Calculated properties

r²SCAN gives La2Cu4GeSb3 (P-4m2) a unit-cell edge length a of 4.482 Å, a c lattice constant of 10.43 Å, a D_calc of 7.691 g/cc, an average nearest-neighbor distance ⟨d_NN⟩ of 2.741 Å and an avg. distance from Sb to its 4 NNs of 2.604 Å.

r²SCAN gives Cs2SnBr4I2 (I4/mmm) a unit-cell edge length a of 8.083 Å and a c lattice constant of 11.05 Å.

r²SCAN gives a substitutional platinum impurity at the nickel site (PtNi) in Nb4NiInC2 (P-6m2) (1-in-4 replacement) a unit-cell edge length a of 3.144 Å, a c lattice constant of 13.75 Å, an average nearest-neighbor distance at the 6-coordinate dopant site of 2.728 Å and a lattice volume change on a per-atom basis of 1.013 %.

r²SCAN gives VRuCoSi3 (R3m) a unit-cell edge length a of 3.825 Å and a c lattice constant of 19.83 Å.

r²SCAN gives BaSr8Ca4 (I4/m) a unit-cell edge length a of 15.18 Å, a c lattice constant of 5.975 Å, a D_calc of 2.409 g/cc, an average nearest-neighbor distance ⟨d_NN⟩ of 4.112 Å and a smallest interatomic separation of 4.081 Å.

r²SCAN predicts that a substitutional niobium impurity at the vanadium site (Nb(V)) (site 1 of 2) in V5RuGa2 (P-4m2) (1-in-20 replacement) has a unit-cell edge length a of 4.735 Å, a c lattice constant of 4.811 Å, an average nearest-neighbor distance at the 14-coordinate dopant site of 2.796 Å and a lattice volume change on a per-atom basis of 1.382 %.

r²SCAN gives Pd7Cu4In (P-1) a unit-cell edge length a of 4.736 Å, a b of 5.446 Å, a c lattice constant of 7.187 Å, a D_calc of 10.79 g/cc, an average nearest-neighbor distance ⟨d_NN⟩ of 2.633 Å and a smallest interatomic separation of 2.600 Å.

r²SCAN gives SrCa3Mg (Pm-3m) a unit-cell edge length a of 8.516 Å.

PBEsol predicts that Na substituting for Ag in phi-AgIn2 (I4/mcm) (12.5% Na) has a unit-cell edge length a of 6.884 Å, a c lattice constant of 5.617 Å, an average nearest-neighbor distance at the 10-coordinate dopant site of 2.990 Å and a lattice volume change on a per-atom basis of 1.959 %.

r²SCAN gives Ca3Ni3Ga8 (P-1) a unit-cell edge length a of 4.303 Å, a b of 7.981 Å and a c lattice constant of 8.138 Å.

r²SCAN predicts that TaAlSi (P3212) has a unit-cell edge length a of 4.875 Å, a c lattice constant of 6.739 Å, a D_calc of 8.475 g/cc, an average nearest-neighbor distance ⟨d_NN⟩ of 2.645 Å and a smallest interatomic separation of 2.642 Å.

r²SCAN gives Ba5Sr2 (R-3m) a unit-cell edge length a of 7.063 Å, a c lattice constant of 30.24 Å, a D_calc of 3.286 g/cc, an average nearest-neighbor distance ⟨d_NN⟩ of 4.271 Å and a smallest interatomic separation of 4.254 Å.

r²SCAN predicts that Y2PdSe (R-3m) has a unit-cell edge length a of 3.991 Å and a c lattice constant of 21.26 Å.

r²SCAN predicts that Li2Ba2ZrS5 (C2/m) has a unit-cell edge length a of 13.66 Å, a b of 4.027 Å and a c lattice constant of 9.701 Å.

PBEsol gives a substitutional cobalt impurity at the iridium site (CoIr) in MnFeIrAl (R3m) (1-in-8 replacement) (remark: doubtful) a unit-cell edge length a of 4.099 Å, a c lattice constant of 10.05 Å, an average nearest-neighbor distance at the 8-coordinate dopant site of 2.444 Å and a lattice volume change on a per-atom basis of -1.286 %.

PBEsol predicts that CdHgMg3Se5 (Cm) has a unit-cell edge length a of 7.371 Å, a b of 4.262 Å, a c lattice constant of 17.45 Å, a D_calc of 4.776 g/cc, an average nearest-neighbor distance ⟨d_NN⟩ of 2.592 Å and an avg. distance from Mg to its 4 NNs of 2.582 Å.

r²SCAN gives a substitutional bismuth impurity at the silicon site (BiSi) in cubic perovskite strontium metasilicate (1-in-8 replacement) a unit-cell edge length a of 3.873 Å, an average nearest-neighbor distance at the 6-coordinate dopant site of 2.326 Å and a lattice volume change on a per-atom basis of 18.70 %.

r²SCAN gives BiSeO (I4/mmm) a unit-cell edge length a of 3.994 Å and a c lattice constant of 15.54 Å.

r²SCAN predicts that a substitutional niobium impurity at the scandium site (NbSc) in Sc4C3 (I-43d) (1-in-16 replacement) has a unit-cell edge length a of 7.193 Å, an average nearest-neighbor distance at the 3-coordinate dopant site of 2.153 Å and a lattice volume change on a per-atom basis of -1.081 %.

r²SCAN gives a substitutional tungsten impurity at the zirconium site (WZr) in ZrTa2Si2 (P4/mbm) (1-in-6 replacement) a unit-cell edge length a of 6.830 Å, a c lattice constant of 3.482 Å, an average nearest-neighbor distance at the 4-coordinate dopant site of 2.644 Å and a lattice volume change on a per-atom basis of -1.481 %.

r²SCAN gives a substitutional zinc impurity at the gallium site (ZnGa) (next to 1 As and 3 P) in GaAl2PAs2 (P3m1) (1-in-8 replacement) a unit-cell edge length a of 3.962 Å, a c lattice constant of 19.43 Å, an average nearest-neighbor distance at the 4-coordinate dopant site of 2.409 Å and a lattice volume change on a per-atom basis of -0.063 %.

r²SCAN gives a substitutional gallium impurity at the silicon site (GaSi) in A15 Nb3Si (Pm-3n) (1-in-8 replacement) a unit-cell edge length a of 5.108 Å, an average nearest-neighbor distance at the 12-coordinate dopant site of 2.894 Å and a lattice volume change on a per-atom basis of 0.556 %.

r²SCAN predicts that a substitutional antimony impurity at the tellurium site (SbTe) in stannite Cu2CdSiTe4 (1-in-16 replacement) has a unit-cell edge length a of 6.126 Å, a c lattice constant of 11.93 Å, an average nearest-neighbor distance at the 4-coordinate dopant site of 2.601 Å and a lattice volume change on a per-atom basis of -0.131 %.

Measurements on Na2UF6 (P321) find a = 5.95, c = 3.73 Å (β2). PBEsol predicts that Na2UF6 (P321) has a unit-cell edge length a of 5.992 Å and a c lattice constant of 3.675 Å.

r²SCAN gives SrCaPt8B2 (P6/mmm) a unit-cell edge length a of 5.507 Å and a c lattice constant of 7.517 Å.

r²SCAN+rVV10 gives Pd substituting for Ir in IrTe6Br3 (R-3c) (1 in 4) a unit-cell edge length a of 14.79 Å, a c lattice constant of 9.847 Å, an average nearest-neighbor distance at the 6-coordinate dopant site of 2.770 Å and a lattice volume change on a per-atom basis of -0.056 %.

r²SCAN predicts that MgCd5ZnTe7 (R3m) has a unit-cell edge length a of 4.580 Å and a c lattice constant of 78.74 Å.

HSE06 gives Zn6SSe2Te3 (Cm) a unit-cell edge length a of 21.62 Å, a b of 4.163 Å and a c lattice constant of 7.205 Å.

HSE06 predicts that CaO3 (Aea2) has a unit-cell edge length a of 5.788 Å, a b of 6.052 Å, a c lattice constant of 5.614 Å, a D_calc of 2.975 g/cc, an average nearest-neighbor distance ⟨d_NN⟩ of 1.670 Å and a smallest interatomic separation of 1.431 Å.

r²SCAN predicts that a substitutional platinum impurity at the iridium site (PtIr) in IrAl3 (P63/mmc) (5.56% Pt doping) has a unit-cell edge length a of 4.275 Å, a c lattice constant of 7.739 Å, an average nearest-neighbor distance at the 11-coordinate dopant site of 2.694 Å and a lattice volume change on a per-atom basis of 0.139 %.

r²SCAN predicts that Mg2GaSbN4 (Pmc21) has a unit-cell edge length a of 6.597 Å, a b of 5.861 Å, a c lattice constant of 5.354 Å, a D_calc of 4.750 g/cc, an average nearest-neighbor distance ⟨d_NN⟩ of 1.974 Å and an avg. distance from Sb to its 4 NNs of 2.006 Å.

r²SCAN predicts that a substitutional arsenic impurity at the germanium site (AsGe) in cubic inverse perovskite Ca3GeO (1-in-8 replacement) has a unit-cell edge length a of 4.699 Å, an average nearest-neighbor distance at the 12-coordinate dopant site of 3.352 Å and a lattice volume change on a per-atom basis of -0.395 %.